Simulation summary

HSE06 predicts that B on Ga's site next to interstitial Be in wurtzite GaN (P63mc) (charge +1, spin 1/2, about Cs symmetry, nucleus: Ga with 4 N at 1.93 to 2.04 Å, 3.25 Å from the atom with the most spin, mean of 2 alike) (remark: this charge is never the stable one; the isotropic part lacks core polarization) has a ⁶⁹Ga A-tensor eigenvalue of least magnitude of 33.3 MHz, an intermediate-magnitude principal value of the ⁶⁹Ga hyperfine tensor of 33.7 MHz and a ⁶⁹Ga principal hyperfine coupling constant (largest in magnitude) of 39.1 MHz.

HSE06 gives Mo on Ga's site in β-Ga2O3 (C2/m) (charge 0, spin 3/2, on the Ga site with 6 O at a mean 2.00 Å, about Cs symmetry, nucleus: Ga with 4 O at 1.82 to 1.86 Å, 3.4 Å from the atom with the most spin, mean of 2 alike) (remark: the isotropic part lacks core polarization) a ⁶⁹Ga A-tensor eigenvalue of least magnitude of 16.9 MHz, an intermediate-magnitude principal value of the ⁶⁹Ga hyperfine tensor of 17.1 MHz and a ⁶⁹Ga principal hyperfine coupling constant (largest in magnitude) of 19.8 MHz.